DFT-r2SCAN run on ZrTi2Al4 intermetallic [I4/mmm, #139] finished: density of states at the Fermi level = 0.54 per eV per atom
DFT-r2SCAN run on Ca3Zr2TaN6 [C2/m] finished: density of states at the Fermi level = 0.15 per eV per atom
DFT-r2SCAN run on HfZrInC [P-3m1] finished: density of states at the Fermi level = 0.24 per eV per atom
DFT-r2SCAN run on LaPd3Au9 intermetallic [C2/m, #12] finished: density of states at the Fermi level = 0.30 per eV per atom
DFT-r2SCAN run on palladium tin arsenide Pd6SnAs [P4/mmm, #123] finished: density of states at the Fermi level = 0.46 per eV per atom
DFT-r2SCAN run on Mn2RhIr6 intermetallic [C2/m, #12] finished: density of states at the Fermi level = 0.88 per eV per atom
DFT-r2SCAN run on Ca2AgAl intermetallic [P4/mmm, #123] finished: density of states at the Fermi level = 0.61 per eV per atom
DFT-r2SCAN run on Cu2SbSe4 [P-42m] finished: density of states at the Fermi level = 0.84 per eV per atom